DFT results

crystal	system	method	remark	result
Zr diffusion along the coincidence interface of Cu(111) with β-Si3N4(0001)	matched at 9:1 surface cells, rotated by 0°, Si3N4 strained by -0.3% and -0.3%	GGA-PBEsol	the same calculation in r2SCAN missed its lab check; an idealized interface	relative stability of substitutional Zr (energy above the lowest-energy Zr state there) 0.28 eV; relative energy of the Zr interstitial or interstitialcy, referenced to the most stable Zr state there 0.51 eV
zirconium diffusing through bulk iridium	-	RPBE	the same calculation in r2SCAN missed its lab check	relative stability of substitutional Zr (energy above the lowest-energy Zr state there) 0.00 eV; energy of the Zr–vacancy pair on the Ir lattice sites above the Zr ground-state configuration there 1.42 eV
Zr diffusion along the coincidence-site-lattice interface between Rh(111) and Al-terminated α-Al₂O₃(0001)	3:1 lattice match, 30° rotation, strains of -2.2% and -2.2% in Al₂O₃	r2SCAN meta-GGA	this method missed its lab check; an idealized interface; the cell's two interfaces act on each other across the thin layer	relative stability of substitutional Zr (energy above the lowest-energy Zr state there) 0.00 eV
Zr diffusion along the Σ5 (210)[001] symmetric tilt grain boundary in fcc Rh	-	GGA-PBEsol	the same calculation in r2SCAN missed its lab check	relative stability of substitutional Zr (energy above the lowest-energy Zr state there) 0.00 eV; energy of the Zr–vacancy pair on the Rh lattice sites above the Zr ground-state configuration there 0.17 eV; relative energy of the Zr interstitial or interstitialcy, referenced to the most stable Zr state there 1.08 eV
Zr diffusion along the Σ5(210)[001] STGB in fcc Al	-	GGA-PBEsol	the same calculation in r2SCAN missed its lab check	relative stability of substitutional Zr (energy above the lowest-energy Zr state there) 0.00 eV; energy of the Zr–vacancy pair on the Al lattice sites above the Zr ground-state configuration there 0.43 eV; relative energy of the Zr interstitial or interstitialcy, referenced to the most stable Zr state there 0.16 eV